Within DFT (LDA), Ag1 As2 In3 Te2 (#115) (+0.75% shear strain between [001] and [100]) is found to have an E_strained − E_unstrained of 0.134 meV/atom and a shear stress σs of 0.191 GPa.
Within DFT-PBEsol, barium hexafluoroplumbate (#148) (remark: without LO-TO splitting) is found to have a highest optical phonon frequency at Γ of 502 cm-1.